formula  case  functional  remark  thermochemical threshold energy at 0 K [eV]
the gas-phase dissociative ionization e⁻ + SiFI3 → SiI3⁺ + F + 2 e⁻  -  B2GP-PLYP-D3(BJ)//ωB97X-D3(BJ)  not checked against measurements  13.22
electron-impact ion-pair formation from gas-phase SiBrI giving SiBr⁺ and I⁻  -  CCSD(T)//ωB97X-D3(BJ)  not checked against measurements  7.15
gas-phase ion-pair formation e⁻ + GeCl2(OtBu) → GeCl(OtBu)⁺ + Cl⁻ + e⁻  -  B2GP-PLYP-D3(BJ)//ωB97X-D3(BJ)  not checked against measurements  7.53
the gas-phase dissociative ionization e⁻ + RhH2F → RhHF + H⁺ + 2 e⁻  -  B2GP-PLYP-D3(BJ)//ωB97X-D3(BJ)  not checked against measurements; a species has a lower, rearranged form  16.29
gas-phase dissociative ionization e⁻ + C6F14 → n-C4F9⁺ + C2F5 + 2 e⁻  parent molecule: perfluorohexane  ωB97M-V//ωB97X-D3(BJ)  -  12.57
gas-phase ion-pair formation e⁻ + Zr(NH2)2(NMe2)2 → Zr(NH2)(NMe2)2⁺ + NH2⁻ + e⁻  -  B2GP-PLYP-D3(BJ)//ωB97X-D3(BJ)  not checked against measurements  8.90
the gas-phase dissociative electron attachment e⁻ + Sn(allyl)Me3 → Sn(allyl)Me2 + CH3⁻  -  B2GP-PLYP-D3(BJ)//ωB97X-D3(BJ)  not checked against measurements  2.92
F-loss channel forming CHF2CFCF3⁻ in DEA to gaseous CF3CF2CHF2  parent molecule: 1,1,1,2,2,3,3-heptafluoropropane  PBE0-D3(BJ)//ωB97X-D3(BJ)  not checked against measurements  2.64
gas-phase dissociative electron attachment e⁻ + NEt3 → CH3CH2N(CH2CH2)CH2CH3⁻ + H  parent molecule: triethylamine  CCSD(T)//ωB97X-D3(BJ)  not checked against measurements  3.93
gas-phase dissociative ionization e⁻ + TiCp(OH)2 → TiCp(OH)⁺ + OH + 2 e⁻  -  ωB97M-V//ωB97X-D3(BJ)  not checked against measurements  10.89
gas-phase dissociative ionization e⁻ + InH2(hmds) → InH2 + hmds⁺ (rearranged) + 2 e⁻  hmds: bis(trimethylsilyl)amido  PBE0-D3(BJ)//ωB97X-D3(BJ)  not checked against measurements  8.98
Cl-atom loss on electron ionization of gaseous PCl2 (products: PCl⁺ + Cl + 2 e⁻)  -  ωB97M-V//ωB97X-D3(BJ)  not checked against measurements  12.43
gas-phase dissociative electron attachment e⁻ + SeMeCl → SeMe⁻ + Cl  -  CCSD(T)//ωB97X-D3(BJ)  not checked against measurements  0.86
the gas-phase ion-pair formation e⁻ + NbMe5 → NbMe4⁺ + CH3⁻ + e⁻  -  B2GP-PLYP-D3(BJ)//ωB97X-D3(BJ)  not checked against measurements  8.09
gas-phase dissociative ionization e⁻ + Rh(iPr-amd)(CO)2 → Rh(CO)2⁺ + iPr-amd + 2 e⁻  iPr-amd: N,N'-diisopropylacetamidinato  PBE0-D3(BJ)//ωB97X-D3(BJ)  not checked against measurements; a ground state's spin is unsure  11.75
gas-phase dissociative ionization e⁻ + Ta(allyl)Cl4 → Ta(allyl)Cl3⁺ + Cl + 2 e⁻  -  r²SCAN-D4//ωB97X-D3(BJ)  not checked against measurements  10.32
dissociative electron capture by gaseous Rh(OH)3 to form the Rh(OH)2⁻ anion and neutral OH  -  PBE0-D3(BJ)//ωB97X-D3(BJ)  not checked against measurements  0.81
gas-phase dissociative ionization e⁻ + SiCl3(acac) → SiCl2(acac) + Cl⁺ + 2 e⁻  acac: acetylacetonato  B2GP-PLYP-D3(BJ)//ωB97X-D3(BJ)  not checked against measurements  15.77
gas-phase dissociative electron attachment e⁻ + Hf(OEt)3 → Hf(OEt)2 + OEt⁻  -  B2GP-PLYP-D3(BJ)//ωB97X-D3(BJ)  not checked against measurements  3.29
gas-phase dissociative ionization e⁻ + SnPhCl3 → SnPhCl2⁺ + Cl + 2 e⁻  -  PBE0-D3(BJ)//ωB97X-D3(BJ)  not checked against measurements  11.08
the gas-phase dissociative electron attachment e⁻ + In(allyl)2 → In(allyl)⁻ + allyl  -  CCSD(T)//ωB97X-D3(BJ)  not checked against measurements  0.13
gas-phase dissociative electron attachment e⁻ + MoCpCl2 → MoCpCl⁻ + Cl  -  B2GP-PLYP-D3(BJ)//ωB97X-D3(BJ)  not checked against measurements  2.79
gas-phase dissociative ionization e⁻ + Ta(NEt2)2 → Ta(NEt2) + NEt2⁺ (rearranged) + 2 e⁻  -  r²SCAN-D4//ωB97X-D3(BJ)  not checked against measurements  9.12
the gas-phase dissociative ionization e⁻ + SbH2(OMe) → SbH(OMe) + H⁺ + 2 e⁻  -  B2GP-PLYP-D3(BJ)//ωB97X-D3(BJ)  not checked against measurements  16.23